First-principles data

DFT (PBE) gives Pb₃SrTe₄ (Pm-3m, No. 221) a S-wave velocity of the polycrystalline material of 1.724 km/s and a θD from the mean sound velocity of 172.9 K.
DFT (PBEsol) predicts that β-cristobalite SiO₂ (I-42d, No. 122) (+0.75% biaxial strain in the (001) plane) has a S-wave velocity of the polycrystalline material of 3.661 km/s and a θD from the mean sound velocity of 477.6 K. When unstrained SiO2 (amorphous) is measured, the transverse speed of sound is 3.76 km/s. When unstrained SiO2 (α-quartz, P3121) is measured, the Debye temperature is 558 K (low-temperature limit).
PET-OMAD-S (machine-learned potential) predicts that Sr₄SeS₃ (Pm-3m, No. 221) has a S-wave velocity of the polycrystalline material of 2.780 km/s and a θD from the mean sound velocity of 304.3 K.
PET-OMAD-S (machine-learned potential) gives K2HCl (P4/mmm) a S-wave velocity of the polycrystalline material of 2.420 km/s and a θD from the mean sound velocity of 263.4 K.
DFT (PBEsol) predicts that GeSi₃ (P-4m2, No. 115) (+1.2% biaxial strain in the (110) plane) has a S-wave velocity of the polycrystalline material of 4.351 km/s and a θD from the mean sound velocity of 519.6 K.
DFT (PBEsol) predicts that hexagonal diamond Si (P63/mmc) (+2% biaxial strain in the (0001) plane) has a S-wave velocity of the polycrystalline material of 5.132 km/s and a θD from the mean sound velocity of 614.9 K. In experiments on unstrained Si (Fd-3m), the transverse speed of sound is 5.39 km/s (single crystal) and the Debye temperature is 625 K (approximate value).
PET-OMAD-S (machine-learned potential) predicts that La₄PSe₃ (Pm-3m, No. 221) has a S-wave velocity of the polycrystalline material of 1.851 km/s and a θD from the mean sound velocity of 206.5 K.
DFT (PBEsol) predicts that LiNaS (F-43m, No. 216) has a S-wave velocity of the polycrystalline material of 2.786 km/s and a θD from the mean sound velocity of 345.9 K.